First-principles data

Formula & Space group & System & Theory & Remark & Result \\
\hline
NO_ads → N_ads + O_ads on Al$_3$Sc(111), Al/Sc-terminated & - & - & rev-vdW-DF2 & this method missed its lab check & activation barrier relative to the adsorbed reactant 0.22 eV \\
SiPh(OMe)3 adsorbed on α-cristobalite SiO2(101) with 2.4 OSiMe3 and 2.4 OH per nm² & - & coverage 0.61 per nm², intact & r2SCAN+rVV10 & one of several forms of this termination & shortest H···O hydrogen-bond distance (surface O-H donor) 1.79 Å; largest change in silicon-oxygen bond length on adsorption 0.017 Å; largest change in carbon-oxygen bond length on adsorption 0.014 Å \\
adsorbed Ni(PF$_3$)$_4$ on the Ni-terminated (100) surface of δ-Ni$_2$Si (axis convention b < a < c) & - & - & optB88-vdW//rev-vdW-DF2 & the same calculation in rev-vdW-DF2 missed its lab check; some starts fell apart, so it may be short-lived & E$_{ad}$ (negative = bound) -0.80 eV; formation energy (reference phases: Ni(s), HF(g), PH$_3$(g), H$_2$(g)) -8.85 eV \\
amorphous In-Ga-Zn-O (In:Ga:Zn = 2:1:1) & - & O atom (neighbours Ga at 1.85 Å (which has 4 O), Zn at 1.99 Å (4 O), In at 2.12 Å (6 O), In at 2.33 Å (5 O)), defect-free, melt-quenched sample 5 & r²SCAN & not checked against measurements; a learned potential made the glass & initial-state ΔBE(O 1s) vs. the O mean in the defect-free film 0.20 eV \\
one Ag atom on free-standing monolayer 1H-TaS2 with two S vacancies, one in each face and as close as they can be & - & where it lands, in a periodic sheet of 46 atoms & rev-vdW-DF2 & - & work function on the side with the atom 5.74 eV \\
antipolar Pbca ZrO$_2$ doped with 12.5 cat.% Ge that successively fills adjacent cation planes perpendicular to the b axis of the polar phase & - & variable-cell relaxation to zero stress, Zr$_{28}$Ge$_4$O$_{64}$ supercell & HSE06 on r2SCAN+rVV10 geometries & not checked against measurements & calculated E$_g$ (counting any defect levels) 5.15 eV \\
amorphous Si3N4 with 4.3 NH2 and 4.3 NH per nm² & - & surface N atom (bonded to 2 H and Si, and to Al of the adsorbate; 0.9 Å below the adsorbate-free surface's top heavy atom) beside intact adsorbed AlMe3, coverage 0.86 per nm² & r2SCAN on r2SCAN+rVV10 geometries & one small patch, and a learned potential made the glass; the surface is metastable, as it has a lower form & Bader charge on N in the ground state -1.68 e; Bader charge of N with the core hole (hole charge included) -1.50 e \\
Ga$_2$O$_3$ & C2/m & isostructural with β-Ga2O3, a > c > b, 104° between a and c, shear plane (100), shear direction [010], remaining stresses relaxed & r²SCAN & - & strain energy at 1.4% shear strain 0.7 meV per atom; strain energy at 3.5% shear strain 4.2 meV per atom; strain energy at 7% shear strain 16.6 meV per atom; strain energy at 10.5% shear strain 37.2 meV per atom; strain energy at 12.2% shear strain 50.2 meV per atom; strain energy at 14% shear strain 65.2 meV per atom \\
gas-phase dissociation MoCpCl(CO)3 → MoCp(CO)3 + Cl & - & - & B2GP-PLYP-D3(BJ)//ωB97X-D3(BJ) & not checked against measurements & dissociation energy at 0 K 3.13 eV \\
F interstitial defect in amorphous In$_2$O$_3$ & - & fluoride site in the -1 state, F bound to 3 In (2.13, 2.24, 2.63 Å), E$_F$ at the CB edge, vs. ½F$_2$ & DD-PBE0 & a learned potential made the glass; not checked against measurements; one site in one model & defect formation energy, q = -1 -3.51 eV \\
K$_2$SrIn$_7$ & Cmcm & r2SCAN-optimized geometry with lattice parameters a < b < c & PBEsol & - & mean Fermi velocity v$_F$ 5.42 ×10⁵ m/s \\
B4 ZnO & - & Hf$_{\mathrm{Zn}}$ defect, +2 charge state, 1 × 10²⁰ defects per cm³, excluding phonon scattering by free carriers & HSE06 (partly with r2SCAN force constants) + T-matrix and Boltzmann transport & the same calculation in r2SCAN missed its lab check on dopants that give free carriers; the defect's scattering is probably a little low; the change in the bonds probably reaches beyond the atoms calculated & average phonon-defect scattering rate at 1.5 THz due to force-constant changes only 22 ns⁻¹; average phonon-defect scattering rate at 2 THz due to force-constant changes only 59 ns⁻¹; average phonon-defect scattering rate at 3 THz due to force-constant changes only 37 ns⁻¹; average phonon-defect scattering rate at 4 THz due to force-constant changes only 38 ns⁻¹ \\
β-ZrF$_4$(100) carrying one extra ZrF$_4$ formula unit & - & reaction Zr* + 4 F* + 3 CH4(g) → ZrF(CH3)3(g) + 3 HF(g) at the added Zr atom (originally bonded to 6 F), lateral cell area of 1.54 nm² & HSE06-D3(BJ)//r2SCAN+rVV10 & r2SCAN+rVV10 missed its lab check on which materials etch & energy change of the overall reaction per etched atom 8.70 eV \\
bare Co(0001) & - & Cl atom (in AlCl; bonded to Al) of reacted AlCl3 (split into AlCl (on Co) and 2 × Cl (on Co)), coverage 1.19 per nm² & RPBE ΔSCF on r2SCAN+rVV10 geometries & not checked against measurements; other products may be lower & Cl 2p3/2 core-electron binding energy shift (ΔCEBE) relative to Cl bound to Al in an isolated AlCl$_3$ molecule once the adsorbate-free substrate's work function is added -2.63 eV \\
amorphous InGaZnO4 of low density (4.75 g/cm³) & - & O atom (bonded to 1 In, 1 Ga and 1 Zn; 3.96 Å from the defect) at interstitial H (charge +1; as a hydroxyl; nearest metals Zn at 2.5 Å, In at 2.6 Å, Zn at 2.6 Å, In at 2.8 Å and In at 3.0 Å) & r²SCAN & not checked against measurements; a learned potential made the glass; without the cell's charged background, about 0.2 eV higher per unit of positive charge; with the core hole its sign may differ & initial-state ΔBE(O 1s) vs. the O mean in the defect-free film 0.07 eV; O 1s binding energy shift in the initial-state approximation, relative to the same atom without the defect 0.10 eV \\
O-site F in amorphous In-Zn mixed oxide ([In]:[Zn] = 2:1) & - & averaged over sites, E$_F$ = CBM, ½F$_2$ and ½O$_2$ references & DD-PBE0 & a learned potential made the glass; not checked against measurements; some sites trap no further electrons & defect formation energy, q = +1 -1.31 eV \\